DFT results

r2SCAN meta-GGA gives a substitutional N impurity at the O site (N_O) in anatase TiO2 (space group No. 141) (total spin moment of 1 μB in the +2 charge state and 0 μB in the +1 charge state, with a metastable structure in the +2 charge state) (remark: one charge is never the lowest (negative U); such barriers missed their lab check, and real ones can be far lower) a classical thermal barrier for electron capture from the 1D configuration-coordinate model, starting charge state +2 of 0.01 eV and a Marcus barrier for conduction-band electron capture by the +2 charge state of 0.01 eV.
HISS gives the B–vacancy complex (B_C–V_Si) in 4H-SiC (space group No. 186) (Si at the h site, C at the k site, total moment 1 μB for q = 0 and 2 μB for q = -1, metastable geometry for q = 0) (remark: the same atoms are lower as another defect; may be a broken-symmetry spin state; from an extrapolated curve; such barriers missed their lab check, and real ones can be far lower) a ΔEb for hole capture, q = -1 (classical, from potential energy curves along the configuration coordinate) of 1.41 eV.
HSE06 hybrid DFT gives a substitutional P impurity at the Al site (P_Al) in 2H-AlN (overall spin moment 1 μB when the defect charge is -3, 0 μB when it is -4) (remark: one charge is never the lowest (negative U); an unsure charge correction; such barriers missed their lab check, and real ones can be far lower) a classical thermal barrier for electron capture from the 1D configuration-coordinate model, starting charge state -3 of 0.16 eV and a Marcus barrier for conduction-band electron capture by the -3 charge state of 0.16 eV.
HSE06 hybrid DFT gives Hf on Si's site next to interstitial F in alpha-quartz SiO2 (space group P3221) (net spin 0 μB at charge +1 and 1 μB at charge 0, in a metastable form at charge +1) (remark: the same atoms are lower as another defect; one vibration describes it poorly; from an extrapolated curve; such barriers missed their lab check, and real ones can be far lower) a classical thermal barrier for electron capture from the 1D configuration-coordinate model, starting charge state +1 of 0.47 eV.
HSE06 hybrid DFT gives a substitutional Se impurity at the O site (Se_O) in B4 ZnO (overall spin moment 0 μB when the defect charge is +2, 1 μB when it is +1) (remark: one vibration describes it poorly; such barriers missed their lab check, and real ones can be far lower) a ΔEb for hole capture, q = +1 (classical, from potential energy curves along the configuration coordinate) of 0.73 eV.
r2SCAN meta-GGA gives the W–H complex (W_Hf–H_i) in HfZrO4 (space group No. 7) (total spin moment of 1 μB in the 0 charge state and 2 μB in the -1 charge state, with a metastable structure in the -1 charge state) (remark: the carrier changes its orbital on the way; from an extrapolated curve; such barriers missed their lab check, and real ones can be far lower) a classical thermal barrier for electron capture from the 1D configuration-coordinate model, starting charge state 0 of 0.07 eV and a Marcus barrier for conduction-band electron capture by the 0 charge state of 0.06 eV.
r2SCAN meta-GGA gives the S–vacancy complex (S_O–V_Ga) in monoclinic Ga2O3 (with the Ga site 4-coordinated by O (⟨d⟩ = 1.84 Å) and the O site 3-coordinated by Ga (⟨d⟩ = 1.87 Å), net spin moment 1 μ_B at q = +2, 0 μ_B at q = +1, q = +1 metastable) (remark: it has rearranged away from the named sites; one charge is never the lowest (negative U); the same atoms are lower as another defect; from an extrapolated curve; such barriers missed their lab check, and real ones can be far lower) a classical thermal barrier for electron capture from the 1D configuration-coordinate model, starting charge state +2 of 0.03 eV and a Marcus barrier for conduction-band electron capture by the +2 charge state of 0.03 eV.
DD-r²SCAN gives the B–Ca complex (B_Ga–Ca_Ga) in α-GaN (overall spin moment 1 μB when the defect charge is 0, 0 μB when it is -1) (remark: from an extrapolated curve; such barriers missed their lab check, and real ones can be far lower) a ΔEb for hole capture, q = -1 (classical, from potential energy curves along the configuration coordinate) of 0.17 eV.